Computed values

When the (110) surface of HgNa2O2 [I4/mmm, no. 139] (slab thickness = 4.9 Å) is calculated with PBE, the electron affinity χ is 2.69 eV.
When the (001) surface of IrSi [P213, no. 198] (slab thickness = 7.1 Å) is calculated with PBE, the theoretical band gap is 0.00 eV.